Calculations on ZnCl2 [Pnnm] with PBEsol (remark: without LO-TO splitting) yield a top optical phonon of 300 cm-1.